{"compound": "β-MoGe₂", "space_group": "I4/mmm", "method": "RPBE", "D(E) averaged from about 0.2 eV below to about 0.2 eV above EF [states/eV per atom]": 0.258, "Fermi velocity averaged over the Fermi surface [10⁵ m/s]": 3.819, "total energy with respect to the Pnma structure [meV per atom]": 20.75}
{"compound": "Nb₂TaCN₂", "space_group": "C2", "method": "PBEsol", "D(E) averaged from about 0.2 eV below to about 0.2 eV above EF [states/eV per atom]": 0.436, "orientationally averaged unscreened plasma frequency [eV]": 4.161, "orientation-averaged ρλ product [10⁻¹⁶ Ω m²]": 11.75}
{"compound": "iron gallium antimonide Fe₂GaSb", "space_group": "P2₁", "system": "biaxial ε∥ = -2.4%, (001) plane", "method": "PBEsol", "D(E) averaged from about 0.2 eV below to about 0.2 eV above EF [states/eV per atom]": 0.880, "spin polarisation in the vicinity of the Fermi level [%]": -60.58, "highest spin moment of any atom [μ_B]": 1.693}
{"compound": "MnNiP", "space_group": "P-62m", "method": "rSCAN", "D(E) averaged from about 0.2 eV below to about 0.2 eV above EF [states/eV per atom]": 0.611, "spin polarisation in the vicinity of the Fermi level [%]": -11.19, "highest spin moment of any atom [μ_B]": 2.939}
{"compound": "HfSiCSn", "space_group": "Pmm2", "system": "on the lattice of PbSiCSn", "method": "rev-vdW-DF2", "D(E) averaged from about 0.2 eV below to about 0.2 eV above EF [states/eV per atom]": 0.731, "Fermi velocity averaged over the Fermi surface [10⁵ m/s]": 3.308}
{"compound": "zirconium tungsten nitride ZrWN₂", "space_group": "Pmm2", "system": "in the VWN₂ lattice", "method": "LDA", "D(E) averaged from about 0.2 eV below to about 0.2 eV above EF [states/eV per atom]": 0.083}
{"compound": "vanadium iron carbide VFeC", "space_group": "P3m1", "method": "r²SCAN", "D(E) averaged from about 0.2 eV below to about 0.2 eV above EF [states/eV per atom]": 0.614, "Fermi velocity averaged over the Fermi surface [10⁵ m/s]": 3.135, "spin polarisation in the vicinity of the Fermi level [%]": 21.60, "highest spin moment of any atom [μ_B]": 2.095}
{"compound": "MoTiCN", "space_group": "R3m", "method": "revTPSS", "D(E) averaged from about 0.2 eV below to about 0.2 eV above EF [states/eV per atom]": 0.390, "Fermi velocity averaged over the Fermi surface [10⁵ m/s]": 5.259}
{"compound": "Ti₃Nb₂Cu₅ intermetallic", "space_group": "P3m1", "method": "r²SCAN", "D(E) averaged from about 0.2 eV below to about 0.2 eV above EF [states/eV per atom]": 0.927}
{"compound": "Mn₂Sb₂O₅", "space_group": "P3̄m1", "method": "PBE+D2", "remark": "doubtful: the average over energy may be far from the value at the Fermi level itself, and can even change the other way", "D(E) averaged from about 0.2 eV below to about 0.2 eV above EF [states/eV per atom]": 0.112, "spin polarisation in the vicinity of the Fermi level [%]": 73.51}
{"compound": "chromium iron cobalt silicide CrFeCoSi", "space_group": "F4̄3m", "system": "at a pressure of 5 GPa", "method": "PBEsol", "D(E) averaged from about 0.2 eV below to about 0.2 eV above EF [states/eV per atom]": 0.900, "Fermi velocity averaged over the Fermi surface [10⁵ m/s]": 1.650, "spin polarisation in the vicinity of the Fermi level [%]": 18.64, "highest spin moment of any atom [μ_B]": 2.229}
{"compound": "Be₂TaScSn₂ intermetallic", "space_group": "P3̄m1", "system": "at a pressure of 4 GPa", "method": "AM05", "D(E) averaged from about 0.2 eV below to about 0.2 eV above EF [states/eV per atom]": 0.266}
{"compound": "CaFeCoBi2", "space_group": "I-4m2", "method": "r²SCAN", "D(E) averaged from about 0.2 eV below to about 0.2 eV above EF [states/eV per atom]": 0.546, "spin polarisation in the vicinity of the Fermi level [%]": -48.13, "highest spin moment of any atom [μ_B]": 2.946}
{"compound": "ordered W₀.₅Mo₀.₅", "space_group": "R3", "method": "PBE", "D(E) averaged from about 0.2 eV below to about 0.2 eV above EF [states/eV per atom]": 0.423}
{"compound": "ordered Ta₀.₅Nb₀.₅Al₃", "space_group": "C2/m", "method": "PW91", "D(E) averaged from about 0.2 eV below to about 0.2 eV above EF [states/eV per atom]": 0.135}
{"compound": "CoNi2Sn6", "space_group": "I4/mmm", "method": "WC+SOC", "D(E) averaged from about 0.2 eV below to about 0.2 eV above EF [states/eV per atom]": 0.440}